First-principles data

| formula | space group | method | direct absorption onset at α = 1 μm⁻¹ [eV] | computed absorption edge offset above E_g [eV] | direct absorption onset at α = 10 μm⁻¹ [eV] | direct absorption coefficient at 589 nm [per μm] | maximum theoretical PV efficiency for a 0.5-micrometer-thick absorber (direct absorption only) [%] |
|---|---|---|---|---|---|---|---|
| rhombohedral potassium zirconium tungsten oxide K2ZrW3O12 | #166 | r2SCAN shifted to the HSE06 gap | 4.20 | 0.17 | 4.65 | 0.00 | 0.0 |